Simulation summary

[PET-OMat-S (machine-learned potential)] Ge1 Ni1 Pd1 Si1 (P4mm, #99), (100) plane strained biaxially by +1.6%: strain energy per atom = 2.378 meV/atom, average in-plane stress (tensile positive) = 1.589 GPa
[EAM (force field)] iron (I4/mmm, #139), (001) plane strained biaxially by -1% (remark: doubtful): strain energy per atom = 0.575 meV/atom, average in-plane stress (tensile positive) = -0.824 GPa
[PBE] wurtzite indium antimonide, (10-10) plane strained biaxially by +1%: strain energy per atom = 1.517 meV/atom, average in-plane stress (tensile positive) = 0.701 GPa
[PBEsol] CaPdF6 (R-3), -3% biaxial strain in the (0001) plane, other dimensions held: strain energy per atom = 5.554 meV/atom, average in-plane stress (tensile positive) = -1.443 GPa
[SevenNet-0+D3(BJ) (machine-learned potential)] Hf3S4Se2 (P-3m1), +1.5% biaxial strain in the (0001) plane: strain energy per atom = 4.527 meV/atom, average in-plane stress (tensile positive) = 2.148 GPa
[MACE-MPA-0+D3(BJ) (machine-learned potential)] ordered Ge0.5Si0.5O2 (P2_1, #4), +0.5% [100] uniaxial strain: strain energy per atom = 0.054 meV/atom, axial stress under uniaxial loading (tensile positive) = 0.217 GPa
[MACE-MPA-0 (machine-learned potential)] Mo1 N2 Ti3 (Imm2, #44), (100) plane strained biaxially by -3%: strain energy per atom = 22.60 meV/atom, average in-plane stress (tensile positive) = -10.33 GPa
[GFN1-xTB (tight binding)] Al1 Ga5 P6 (Pm, #6), (001) plane strained biaxially by +1.5%: strain energy per atom = 4.530 meV/atom, average in-plane stress (tensile positive) = 2.129 GPa
[PET-OMAD-S (machine-learned potential)] cesium zirconium iodide (Fm-3m, #225), (001) plane strained biaxially by -0.8%: strain energy per atom = 0.340 meV/atom, average in-plane stress (tensile positive) = -0.162 GPa
[GFN1-xTB (tight binding)] Ge3Si11 (Imm2), +3% uniaxial strain along [100]: strain energy per atom = 6.853 meV/atom, axial stress under uniaxial loading (tensile positive) = 3.198 GPa
[PET-MAD-S 1.6 (machine-learned potential)] anatase titanium dioxide, sheared by +3% between the [110] and [001] axes: strain energy per atom = 1.176 meV/atom, shear stress σs = 1.188 GPa
[PBEsol] BaSrTi2O6 (P4/mmm), -0.75% biaxial strain in the (100) plane: strain energy per atom = 1.684 meV/atom, average in-plane stress (tensile positive) = -2.873 GPa